PbCaZrTiO6 [I-4]
functional: AM05
remark: doubtful: the cell and its end members may not have kept one structure
energy of mixing ΔE_mix (reference states: PbCaTi2O6 and PbCaZr2O6, both in space group I-42m): 4.794 meV atom⁻¹